Ni3 V2 (Cmcm, No. 63) by MEAM (force field) => lowest optical phonon at the zone centre (negative if imaginary) 148.6 cm⁻¹
Fe2 S4 V1 (Cm, No. 8) by r2SCAN (remark: doubtful: a missing or small moment may come from starting with too little spin, or none) => formation energy -0.6 eV per atom